Computed values

gas-phase dissociation TeMe(NCO) → Te(NCO) + CH3 by CCSD(T)//ωB97X-D3(BJ) (remark: not checked against measurements) => bond dissociation energy at 0 K 2.24 eV
the gas-phase dissociation Si2Me6 → SiMe2(SiMe3) + CH3 by r2SCAN-D4//ωB97X-D3(BJ) (remark: not checked against measurements) => bond dissociation energy at 0 K 3.42 eV
ScCl<sub>2</sub>I → ScClI + Cl (gas phase) by PBE0-D3(BJ)//ωB97X-D3(BJ) (remark: not checked against measurements) => bond dissociation energy at 0 K 5.10 eV
the gas-phase dissociation MoO2Cl2(OH2) → MoO2Cl2 + H2O by B2GP-PLYP-D3(BJ)//ωB97X-D3(BJ) (remark: not checked against measurements) => bond dissociation energy at 0 K 0.36 eV
the gas-phase dissociation ZnEt2(SMe2) → ZnEt(SMe2) + C2H5 by r2SCAN-D4//ωB97X-D3(BJ) (remark: not checked against measurements) => bond dissociation energy at 0 K 2.60 eV
SeBr<sub>4</sub> → SeBr<sub>3</sub> + Br (gas phase) by CCSD(T)//ωB97X-D3(BJ) (remark: not checked against measurements) => bond dissociation energy at 0 K 1.20 eV
removal of PH<sub>3</sub> from gaseous InCl<sub>2</sub>(PH<sub>3</sub>) to leave InCl<sub>2</sub> by CCSD(T)//ωB97X-D3(BJ) (remark: not checked against measurements) => bond dissociation energy at 0 K 0.43 eV
the gas-phase dissociation ICN → CI + N, parent molecule: cyanogen iodide by CCSD(T)//ωB97X-D3(BJ) (remark: not checked against measurements) => bond dissociation energy at 0 K 8.16 eV
gas-phase dissociation SiH2(NMe3) → SiH(NMe3) + H by r2SCAN-D4//ωB97X-D3(BJ) (remark: not checked against measurements) => bond dissociation energy at 0 K 3.17 eV
gas-phase dissociation B(CH2tBu)Cl2 → BCl2 + CH2tBu by ωB97M-V//ωB97X-D3(BJ) (remark: not checked against measurements) => bond dissociation energy at 0 K 4.49 eV
the gas-phase dissociation PtBr(CO) → PtBr + CO by r2SCAN-D4//ωB97X-D3(BJ) (remark: not checked against measurements) => bond dissociation energy at 0 K 3.03 eV
gas-phase dissociation InMe2Et → InMeEt + CH3 by B2GP-PLYP-D3(BJ)//ωB97X-D3(BJ) (remark: not checked against measurements) => bond dissociation energy at 0 K 2.60 eV
gas-phase dissociation ZnH(OMe) → Zn(OMe) + H by ωB97M-V//ωB97X-D3(BJ) (remark: not checked against measurements) => bond dissociation energy at 0 K 3.48 eV
dissociation of SiFI2 into SiI2 and F in the gas phase by PBE0-D3(BJ)//ωB97X-D3(BJ) (remark: not checked against measurements) => bond dissociation energy at 0 K 4.68 eV
removal of NCO from gaseous Mg(NCO)<sub>2</sub> to leave Mg(NCO) by ωB97M-V//ωB97X-D3(BJ) (remark: not checked against measurements) => bond dissociation energy at 0 K 4.79 eV
the gas-phase dissociation TaO2Cl → TaOCl + O by B2GP-PLYP-D3(BJ)//ωB97X-D3(BJ) (remark: not checked against measurements; a ground state's spin is unsure; lacks the spin-orbit correction) => bond dissociation energy at 0 K 7.12 eV
the gas-phase dissociation Si2H3 → SiH2 + SiH, parent molecule: disilenyl radical by ωB97M-V//ωB97X-D3(BJ) (remark: not checked against measurements) => bond dissociation energy at 0 K 2.34 eV
the gas-phase dissociation PMe2(NCO) → PMe2 + NCO by r2SCAN-D4//ωB97X-D3(BJ) (remark: not checked against measurements) => bond dissociation energy at 0 K 3.70 eV
BHBr<sub>2</sub> → BHBr + Br (gas phase) by ωB97M-V//ωB97X-D3(BJ) (remark: not checked against measurements) => bond dissociation energy at 0 K 4.40 eV
the gas-phase dissociation Ru(EtCp)2 → Ru(EtCp) + EtCp by ωB97M-V//ωB97X-D3(BJ) (remark: not checked against measurements) => bond dissociation energy at 0 K 5.91 eV
gas-phase dissociation InF3(py) → InF3 + pyridine, py: pyridine by B2GP-PLYP-D3(BJ)//ωB97X-D3(BJ) (remark: not checked against measurements) => bond dissociation energy at 0 K 1.68 eV
CH<sub>2</sub>CN → CHCN + H (gas phase), parent molecule: cyanomethyl radical by CCSD(T)//ωB97X-D3(BJ) (remark: not checked against measurements) => bond dissociation energy at 0 K 4.45 eV
gas-phase dissociation MoO(OMe) → MoO + OCH3 by r2SCAN-D4//ωB97X-D3(BJ) (remark: not checked against measurements) => bond dissociation energy at 0 K 4.36 eV
Ag + OH dissociation channel of the isolated Ag(OH) molecule by r2SCAN-D4//ωB97X-D3(BJ) (remark: not checked against measurements) => bond dissociation energy at 0 K 2.32 eV